DFT results

Nb3AlC2 [P-3m1] was studied in LDA, where its bulk modulus B_0 equals 217 GPa. The (001) surface of RhSb2 [P21/c] was studied in r2SCAN+rVV10, where its vacuum work function equals 4.67 eV.